| Crystal | Symmetry | Case | Method | Result |
|---|---|---|---|---|
| Ag2MgGeTe4 | I-4, #82 | - | AMSET without the carriers' screening of phonons (r2SCAN's bands fitted to HSE06's, with spin-orbit coupling) | p-type power factor anisotropy at 900 K (AMSET, best-axis peak over worst-axis value at the same doping) 1.0; p-type PF_max (AMSET, best axis, 900 K) 20.6 μW/(cm K²); hole conductivity σ_p from AMSET (10¹⁹ holes/cm³, 900 K) 33 S/cm; μ_h (p = 10¹⁹ cm⁻³, 900 K, AMSET) 21 cm2/V·s |
| BaSbTe3 | P2_12_12_1, #19 | temperature: 900, carriers: holes, doping: 19 | r²SCAN | p-type power factor anisotropy at 900 K (AMSET, best-axis peak over worst-axis value at the same doping) 8.6; ZT_max (p-type, T = 900 K, κ_ph assumed) 0.30; deformation potential E_def of the valence band 1.0 eV; high-frequency dielectric constant ε_∞ used in the AMSET calculation 14.7; effective energy of the polar optical phonons 11 meV; longitudinal elastic modulus (AMSET input) 41 GPa |
| ZnSb2O4 | P42/mbc | temperature: 900, carriers: holes, doping: 19 | r²SCAN | p-type power factor anisotropy at 900 K (AMSET, best-axis peak over worst-axis value at the same doping) 2.6; ZT_max (p-type, T = 900 K, κ_ph assumed) 0.29; deformation potential E_def of the valence band 1.0 eV; high-frequency dielectric constant ε_∞ used in the AMSET calculation 4.5; zero-frequency dielectric constant ε(0) given to AMSET 10.9; effective energy of the polar optical phonons 46 meV |
| La3AlTe6 | Cmc2_1, #36 | temperature: 900, carriers: holes, doping: 19 | r²SCAN | p-type power factor anisotropy at 900 K (AMSET, best-axis peak over worst-axis value at the same doping) 1.3; ZT_max (p-type, T = 900 K, κ_ph assumed) 0.23; deformation potential E_def of the valence band 2.0 eV; high-frequency dielectric constant ε_∞ used in the AMSET calculation 7.8; zero-frequency dielectric constant ε(0) given to AMSET 13.9; effective energy of the polar optical phonons 20 meV |